First-principles data

At the PBEsol level, TaTiSi4 in F222 shows a density of 6.693 g/cm³, a mean distance to the nearest neighbour of 2.536 Å, a lattice constant a of 4.778 Å, a lattice constant b of 8.248 Å, a lattice constant c of 8.591 Å and a mean distance from the Ta site to its 10 nearest neighbours of 2.684 Å.